DFT results

Sc2Cu6Ge (C2/m), under an applied pressure of 6 GPa; DFT (r2SCAN); volume per atom 13.7 Å³/atom
Zr2MnCu (Immm), biaxially strained by +1.5% in the (001) plane; optB88-vdW; computed band gap 0.00 eV
In5N2P2Sb (R3m), under an applied pressure of 4 GPa; DFT (r2SCAN); ΔV/V0 -4.843 %
MnB (Cmcm), +2% biaxial strain in the (001) plane; DFT-PBEsol; longest B–neighbour distance in the first coordination sphere 1.796 angstrom; out-of-plane strain normal to (001) -1.366 %
Ca2AgPd3Al4 (P-4m2); DFT (r2SCAN); volume per atom 19.3 Å³/atom
Ba3Al2In4 (C2/m); DFT (r2SCAN); volume per atom 32.5 Å³/atom
Cr4AgHgSe8 (F-43m), spins parallel; DFT (r2SCAN); volume per atom 22.2 Å³/atom
NaO2Cl (C2/c); DFT-PBEsol; computed band gap 2.42 eV
MnNi2In3 (P4/mmm); TM; DOS near EF (about ±0.4 eV) 0.538 states/eV per atom; maximum site-projected spin moment 3.405 Bohr magnetons
YZn2Ga6 (P6/mmm); DFT-PBEsol; density ρ 6.542 g cm⁻³; mean nearest-neighbor separation 2.669 angstrom; length of lattice vector a 7.823 angstrom; lattice parameter c 3.055 angstrom; average nearest-neighbor distance at the 14-coordinate Zn site 3.006 angstrom
Rh3PtCu4 (P2/m), under an applied pressure of 8 GPa; DFT (r2SCAN); length of lattice vector a 5.283 angstrom; unit-cell parameter b 2.655 angstrom; lattice parameter c 7.157 angstrom; density ρ 12.54 g cm⁻³; mean nearest-neighbor separation 2.549 angstrom; shortest Cu–neighbor distance in the first coordination shell 2.514 angstrom
ordered SnS0.5Se0.5 (Pmc21); HSE06@PBE; computed band gap 0.85 eV